DFT results

vapor-phase oxidative insertion of the acetylacetonate complex Rh(acac) into HF yielding RhH(acac)F, acac: acetylacetonate | PBE0-D3(BJ)//ωB97X-D3(BJ) (remark: the same calculation in ωB97M-V missed its lab check on activation energies; a ground state's spin is unsure) | activation enthalpy at 298 K (from separated reactants, triplet path) 47.5 kJ/mol
bare monoclinic HfO2(-111), one impact of a neutral 25 eV Ar atom, incident at 55° from the normal, on a line that passes 1.80 Å from Hf 1.2 Å below the top and 1.58 Å from O 0.4 Å below the top, slab at 0 K, at the moment of the greatest force on the projectile | DFT-r2SCAN (remark: not checked against measurements; one trajectory, not a mean) | potential energy (relative to the slab at rest and the projectile far away) 9.66 eV
amorphous Ga-Zn-O with Ga:Zn = 1:2, O atom (neighbours Ga at 1.82 Å (which has 4 O), Zn at 1.95 Å (4 O), Zn at 1.96 Å (4 O)), defect-free, quenched sample 5, 1 eV broadening, energy scale calibrated to ZnO's measured peak | LAK with a full core hole on r2SCAN geometries (remark: not checked against measurements; a learned potential made the glass) | peak cross-section of the O K-edge absorption (1st of 2 peaks) 1.18 Mb | peak cross-section of the O K-edge absorption (2nd of 2 peaks) 0.48 Mb
the reaction Si2H6* → 2 SiH3* on Si-terminated IrSi(011) (axes b < a < c) precovered with 4.4 PF3 per nm², 1.57 nm² cell | harmonic transition-state theory on optB88-vdW//rev-vdW-DF2 (remark: the same calculation in rev-vdW-DF2 missed its lab check on clean surfaces' barriers; an adsorbed state may be short-lived; only an estimate, as no saddle converged; further bonds break past the saddle) | log10 of the backward rate constant in s⁻¹ (300 °C, per site at unit coverages) -3.9
amorphous indium gallium zinc oxide with an atomic ratio of In:Ga:Zn = 2:1:3, O atom (bonded to 1 In, 1 Ga and 1 Zn; 3.31 Å from the defect) at an O vacancy (charge 0; the missing O was bonded to 1 Ga and 2 Zn; nearest metals Ga at 1.4 Å, Zn at 1.5 Å, Zn at 2.1 Å, Zn at 3.1 Å and In at 3.5 Å) | DFT-r2SCAN (remark: such values missed their lab check; a learned potential made the glass) | quadrupole coupling C_Q of ¹⁷O 3.19 MHz | field-gradient asymmetry η 0.44
gas-phase reaction In(CF3)Cl2 → InCl2 + CF3 | a collision-limit estimate on r2SCAN-D4//PBE0-D3(BJ) (remark: not checked against measurements) | log10 of an upper bound on the high-pressure rate constant in s⁻¹ (200 °C) -3.8 | log10 of an upper bound on the high-pressure rate constant in s⁻¹ (300 °C) 0.1 | log10 of an upper bound on the high-pressure rate constant in s⁻¹ (400 °C) 2.9
amorphous In-Ga oxide (In:Ga = 1:2), O atom (bonded to 1 In and 3 Ga; 3.86 Å from the defect) at an O vacancy holding two H (charge 0; as two H on metals; the missing O was bonded to 2 In and 1 Ga; nearest metals Ga at 1.9 Å, Ga at 2.7 Å, In at 2.9 Å, Ga at 3.2 Å and In at 3.3 Å) | DFT-r2SCAN (remark: not checked against measurements; a learned potential made the glass; with the core hole its sign may differ) | initial-state O 1s binding-energy shift (relative to its element's mean in the defect-free film) 0.30 eV | initial-state O 1s binding-energy shift (relative to the same atom without the defect) 0.05 eV
hexagonal VSi2 (vanadium disilicide) [P6222], S interstitial defect, most stable site, S next to 4 Si and 4 V, S taken from H2S with release of H2 | PBEsol on rescaled r2SCAN geometries (remark: not checked against measurements) | solution energy (without zero-point energy) 5.22 eV | solution energy (with zero-point energy from r2SCAN) 5.15 eV